Simulation summary

1. a-InGaO (In:Ga = 2:1), In atom (bonded to 5 O; 3.01 Å from the defect) at an O vacancy (charge 0; the missing O was bonded to 2 In and 1 Ga; nearest metals Ga at 1.7 Å, In at 1.9 Å, In at 2.4 Å, In at 3.0 Å and Ga at 3.1 Å): r2SCAN (remark: such values missed their lab check, which had only other elements; a learned potential made the glass; the sign means little, as η is near 1) quadrupole coupling C_Q of ¹¹⁵In -210 MHz, field-gradient asymmetry η 0.92
2. a-InZnO (In:Zn = 5:1), In atom (bonded to 5 O; 3.90 Å from the defect) at an O vacancy holding two H (charge 0; as two H on metals; the missing O was bonded to 2 In and 1 Zn; nearest metals Zn at 2.0 Å, In at 2.2 Å, In at 2.5 Å, Zn at 2.7 Å and In at 3.5 Å): r2SCAN (remark: such values missed their lab check, which had only other elements; a learned potential made the glass; includes a lasting rearrangement of the glass) quadrupole coupling C_Q of ¹¹⁵In 214 MHz, field-gradient asymmetry η 0.87
3. amorphous In-Zn oxide (In:Zn = 2:1), In atom (bonded to 6 O; 3.66 Å from the defect) at interstitial H (charge -1; as H on metal; nearest metals Zn at 1.9 Å, In at 2.0 Å, Zn at 2.1 Å, Zn at 2.8 Å and In at 3.3 Å): r2SCAN (remark: such values missed their lab check, which had only other elements; a learned potential made the glass; usually not the lowest form at this charge) quadrupole coupling C_Q of ¹¹⁵In -268 MHz, field-gradient asymmetry η 0.44
4. amorphous In₂O₃, In atom (bonded to 5 O; 2.72 Å from the defect) at interstitial H (charge -1; as a hydroxyl; nearest metals In at 2.6 Å, In at 2.7 Å, In at 2.7 Å, In at 2.8 Å and In at 2.9 Å): LAK on r2SCAN geometries (remark: such values missed their lab check, which had only other elements; a learned potential made the glass; it may ionize in a larger cell; metals trap two of the electrons, and in HSE06 such forms are almost never as stable as charge +1; includes a lasting rearrangement of the glass) quadrupole coupling C_Q of ¹¹⁵In -192 MHz